Formula; Symmetry; Method; Result
cubic La₄SeO₃; Pm3̄m; WC; formation energy -2.44 eV per atom
cubic Ca₃PbF₈; Pm3̄m; r2SCAN; bulk modulus 87 GPa
monoclinic Pb₃Zn₃Te₅Se; Cm; rVV10; calculated smallest direct gap 0.587 eV
orthorhombic TaNb₂V₃Mn₆; Cmmm; MACE-MPA-0 (machine-learned potential); "shear modulus (Hill average) 79.47 GPa; Young's modulus (Hill average) 214.6 GPa; highest zone-centre vibration of the computed cell 289.3 cm⁻¹; energy of mixing from NbVMn2 and TaVMn2 in the P4/mmm structure -1.157 meV/atom; Poisson's ratio (Hill average) 0.350; longitudinal speed of sound in a polycrystal 6.221 km/s"